First-principles data

r²SCAN predicts that tetragonal AcZnPO [P4/nmm] has a formation energy of -2.06 eV/atom.

HSE gives monoclinic ordered CsBr₂.₂₅Cl₀.₇₅ [Pm] a computed electronic band gap of 3.40 eV.

r²SCAN predicts that tetragonal LuBi₂O₄I [P4/mmm] has a crystallographic density Dx of 8.95 g/cm^3, an E_compound − E_competing phases of -30 meV per atom and an E_coh of 4.75 eV/atom.

r²SCAN gives hexagonal Y₂Cu₂I [P6̄m2] a magnetic moment of 0.00 Bohr magnetons per atom.

r²SCAN gives rhombohedral Hf₃N₂S [R3̄m] a formation energy of -1.72 eV/atom.

DD-r2SCANH with spin-orbit coupling predicts that Ag2GeS3 [Cmc21] has an Eg^dir − Eg (DD-r2SCANH) of 0.18 eV.

r²SCAN predicts that tetragonal YCdSb [P4/nmm] has a computed electronic band gap of 0.00 eV.

r²SCAN predicts that cubic Li₃Si [Fm3̄m] has a magnetic moment of 0.00 Bohr magnetons per atom.